DFT results

* Ba3CdTa2O9 (P-3m1): GW (G₀W₀@r²SCAN) calculated E_gap 5.56 eV
* double half-Heusler Ti2Ni2InSb: HSE06 calculated E_gap 0.59 eV